Calculated properties

PBEsol predicts that Sn substituting for Bi in Sr2LuBiO6 [R-3] (1 in 4) (remark: doubtful) has a substitution energy E_sub of -0.9 eV.

r2SCAN predicts that substitutional niobium on the zinc site in cubic spinel zinc gallate (1 in 4) (remark: doubtful: the moment doesn't fit the electron count, so bands are partly filled on this k-mesh) has a total magnetization of the cell of 2.125 μ_B and a maximum spin magnetic moment on a single atom of 1.133 μ_B.

BEEF-vdW gives the (010) surface of SrCuMnSe3 [P21/m] (5.9 Å film) (remark: doubtful: it includes the strain energy of another functional's geometry) a specific surface energy of 0.5 J/m^2.

DD-PBE0 gives a neutral N vacancy (site 5 of 5) in Ga2B3N5 [Cm] (30-atom cell) (remark: doubtful: a hybrid seldom loses a moment, so this one has probably kept a false state from its start) a theoretical largest Eg near the Fermi energy of 2.390 eV, a theoretical occupied-unoccupied gap of 0.000 eV, a total magnetization of the cell of 0.000 μ_B and a maximum spin magnetic moment on a single atom of 0.000 μ_B.

HISS gives a (010)-oriented Li3SbNi2O6 surface [C2/m] (4.5 Å film) an ionization potential (IP) of 6.6 eV.

sX-LDA gives the (010) surface of AgIn2Te3I [Cm] (11.1 Å film) an electron affinity of 4.5 eV.

HSE06 gives Ga5Al3Sb8 [Cmm2] a theoretical largest Eg near the Fermi energy of 1.040 eV and a theoretical occupied-unoccupied gap of 1.040 eV.

r2SCAN predicts that a sheet of PbGe2Br6 [C2/m] (1 layer) has an ionization potential (IP) of 6.8 eV.

LDA predicts that a substitutional chlorine impurity (site 1 of 2) in graphite (carbon) [P63/mmc] (1 in 48) has a theoretical occupied-unoccupied gap of 0.000 eV.

PBEsol predicts that Ca3Y3AsP2S3 [Cm] has a shear sound speed (polycrystalline) of 3.567 km/s and a θD from elastic constants of 414.5 K.

PBEsol predicts that substitutional ruthenium on the iron site (next to 4 B, 5 Co, 3 Fe and 3 Ni) in Fe3Co4NiB4 [Cm] (1 in 9) has a substitution energy E_sub of 0.7 eV.

HISS+SOC gives the (110) surface of Ta2VMo3 [P4/mmm] (8.9 Å film) a theoretical band gap Eg of 0.0 eV.

vdW-DF2 gives Sr2Au4Ga3Ge [C222] (remark: doubtful: it relaxed to a cell whose proportions differ from the given one's by over 8%) a N(E) within ~0.4 eV of EF of 0.492 states/eV per atom.

SG4 predicts that a (10-11)-oriented lanthanum yttrium oxide surface [R-3] (9.8 Å film) has a theoretical band gap Eg of 2.9 eV.

r2SCAN gives a (10-11)-oriented Ce2N2Se surface [P-3m1] (9.1 Å film) an ionization potential (IP) of 2.7 eV.

PBEsol predicts that a neutral bromine vacancy defect (site 3 of 3) in K2Li3Br5 [C2/m] (30-atom cell) (remark: doubtful: the moment doesn't fit the electron count, so bands are partly filled on this k-mesh) has a theoretical largest Eg near the Fermi energy of 3.764 eV and a theoretical occupied-unoccupied gap of 0.000 eV.

r²SCAN+SOC gives Sn3PbSSe2Te [I4/mmm] (remark: doubtful: it includes the strain energy of another functional's geometry) an E_mix (ref. Sn4SSe2Te and Pb4SSe2Te, both P4/mmm) of 0.727 meV atom⁻¹.

In experiments on bulk UPt3 (P63/mmc), the band gap is 0 eV (a metal, no gap). PBEsol+SOC gives the (0001) surface of UPt3 [P63/mmc] (7.4 Å film) (remark: doubtful) a theoretical band gap Eg of 0.0 eV.

HSE06 predicts that Mg3Zn2In [P4/mmm] (remark: doubtful: it includes the strain energy of another functional's geometry) has a formation energy of -0.1 eV atom⁻¹.

r2SCAN gives the (100) surface of LiCaAs [P4/nmm] (10.5 Å film) an electron affinity of 1.8 eV.

r2SCAN predicts that substitutional indium on the germanium site in Ti4GeN3 [P63/mmc] (16.7% In) has a N(E) within ~0.4 eV of EF of 0.428 states/eV per atom.

PBEsol predicts that Pb substituting for Ga in LaGa2 [Fd-3m] (25% Pb) has a N(E) within ~0.4 eV of EF of 0.522 states/eV per atom.

r²SCAN+SOC gives a (001)-oriented Sr2P surface [Fd-3m] (12.5 Å film) (remark: doubtful: it includes the strain energy of another functional's geometry) a specific surface energy of 0.4 J/m^2.

r2SCAN gives Pd6InSb [I4/mmm] a formation energy of -0.3 eV atom⁻¹.